Simulation summary

Q: What does HSE06 on r2SCAN geometries give for an O atom (bonded to 2 Ga and 1 Zn at 1.81 to 1.94 Å) in InGaZnO4 (amorphous) (defect-free, quenched sample 7) (remark: such values missed their lab check; a learned potential made the glass)?
A: The quadrupole coupling C_Q of ¹⁷O is 4.87 MHz.